First-principles data

- N dangling bond (backed by two Si) near the interface of Si<sub>3</sub>N<sub>4</sub> on Si(001), 1.6 Å into the amorphous Si3N4 from interface 1, total charge 0, reaction: N-H → bare N + H on a nearby anion: DFT (r2SCAN) (remark: one path at one site in one model; not checked against measurements) E<sub>a</sub> (forward) 1.36 eV, activation energy for the reverse reaction, E<sub>a</sub>,r 0.27 eV, reaction energy, ΔE 1.09 eV